DFT results

Q: What does DFT (PBEsol) give for Sn3Ge2 (R3m)?
A: The E_form is 0.04 eV atom⁻¹.

Q: What does HSE06 hybrid DFT give for the (110) facet of WGeAs (C2/m) (film thickness 12.1 Å)?
A: The vacuum work function is 5.10 eV.

Task: estimate the HSE06 hybrid DFT result for Sc8AsP5S2 (Immm).
Answer: theoretical band gap Eg 0.00 eV

Q: What does HSE06 hybrid DFT give for the (110) facet of full-Heusler MnFe2Ge (film thickness 7.9 Å)?
A: The N(E) within ~0.2 eV of EF is 0.303 states/eV per atom, the DOS spin polarization near EF is 3.21 % and the largest local magnetic moment (spin contribution) is 3.973 μB.